DFT results

We ran SOGGA on monoclinic Mg2Ge2P3As [Pm] (P1 configuration, 58% heteroatomic pairs) (remark: doubtful: it includes the strain energy of another functional's geometry) and found that its configurational energy (C2 ordering taken as zero) is 79.28 meV per atom. When triclinic Be2Ge2PSbAs2 [P1] (P1 configuration, 58% heteroatomic pairs) is calculated with DFT-HSE06 (remark: doubtful: it includes the strain energy of another functional's geometry), the configurational energy (C2 ordering taken as zero) is 29.19 meV per atom.